First-principles data

- Na₃GaI₄ [No. 139]: HLE16 m_e* 0.45 m_0